HSE06 gives an interstitial Cl atom (Cl_i) in Ga3AlP4 (space group P-43m, No. 215) (chemically ordered alloy) a shortest Cl–P bond length, q = +1 of 2.09 Å and a shortest Cl–Al bond length, q = -1 of 2.24 Å.
DD-RSH-CAM predicts that an interstitial Cl atom (Cl_i) in InAl3P4 (space group P-43m, No. 215) (chemically ordered alloy) has a shortest Cl–P bond length, q = +1 of 2.13 Å and a shortest Cl–Al bond length, q = -1 of 2.35 Å.